| crystal | space group | theory | free-carrier plasma energy without interband screening [eV] | lowest bare plasma energy over all polarisations [eV] | lowest plasmon frequency [eV] | LSPR quality factor −ε′/ε″ (λ = 633 nm) | solar absorptance αs (opaque) [%] | T_lum (film thickness 10 nm) [%] |
|---|---|---|---|---|---|---|---|---|
| Sc3RuPt2 | P4/mmm | DFT-r2SCAN | 4.95 | 3.90 | 11.87 | 0.59 | 40 | 41 |